crystal  symmetry  case  method  remark  computed direct band gap [eV]
ordered Ga0.75Al0.25Te0.25Se0.75  P3m1  under 2 GPa  TM  -  0.917
ordered SnTe0.125S0.875  Cm  -  DFT-HSE06  -  1.312
ordered Cd0.1Hg0.1Zn0.8Se0.6Te0.4  C2  -  DFT-HSE06  -  1.471
NaS  Cmce  -  PBE0  -  3.816
CdSn3O4  I4mm  under 8 GPa  rVV10  -  1.134
Cu2HgGeS2Te2  C2  same cell size and shape as Cu2HgSnS2Te2  DFT-HSE06  -  0.502
Ga4Al3P4As3  Imm2  -  optB88-vdW  -  1.269
KAu2P  I-42d  -  TPSS  doubtful  0.839
LiS  P63/mmc  -  CAM-B3LYP  -  5.254
LiCu2AgZrSe4  P-42m  -  DFT-HSE06  -  2.707
Ba2TlO3F  P4/nmm  on the lattice of Ba2InO3F  PBE0  -  3.788
LiSnCl3  P1  -  evGW0@r2SCAN  -  5.700
RbLiSe  P4/nmm  +1.2% uniaxial strain along [100]  PBE0@PBE  -  4.143
BeAu2SiTeSe3  P1  same cell size and shape as BeAg2SiTeSe3  DFT-HSE06  -  1.719
Ga3AlP2As2  Fmm2  -  PBEsol+D3(BJ)  -  1.301
ScBN2  P3m1  -  rMS-RPBEl  -  2.431